First-principles data

HSE06 predicts that the point defect Hf_{Ti} (13-fold site) in ZrTi4Ir (C2/m) (on 1 of 24 sublattice sites) has a DOS within ~0.4 eV of E_F of 0.614 states/eV per atom.
rev-vdW-DF2 gives L10 VIr (P4/mmm) a DOS within ~0.4 eV of E_F of 1.079 states/eV per atom.
r²SCAN gives Ru17PtRh6 (C2) a DOS within ~0.4 eV of E_F of 0.928 states/eV per atom.
r²SCAN+D3(BJ) gives a neutral Se vacancy in ScZrPSe (R3m) (52-atom cell) a DOS within ~0.4 eV of E_F of 0.360 states/eV per atom.
HSE06 gives the neutral point defect Va_{Nb} in Ba2TiNbO6 (Fm-3m) (40 atoms/cell) a DOS within ~0.4 eV of E_F of 0.158 states/eV per atom.
AM05 gives HfZr4TiN6 (Pm) a DOS within ~0.4 eV of E_F of 0.343 states/eV per atom.
r²SCAN+SOC predicts that YSc2InN (P2/m) has a DOS within ~0.4 eV of E_F of 0.472 states/eV per atom.
BEEF-vdW predicts that Ni6AuIn4Bi (P-6m2) has a DOS within ~0.4 eV of E_F of 0.618 states/eV per atom.
r²SCAN gives the neutral point defect Kr_{i} in Ba3Ga2 (P4/mbm) (30 atoms/cell) a DOS within ~0.4 eV of E_F of 1.018 states/eV per atom.
r²SCAN+SOC gives CuAsSe (Pnma) a DOS within ~0.4 eV of E_F of 0.128 states/eV per atom.
HSE06 gives Ti5Ta5W2 (C2/m) a DOS within ~0.4 eV of E_F of 0.968 states/eV per atom.
LDA predicts that the point defect B_{C} (site 2 of 7) in TiHf5NbC7 (Cm) (on 1 of 21 sublattice sites) has a DOS within ~0.4 eV of E_F of 0.196 states/eV per atom.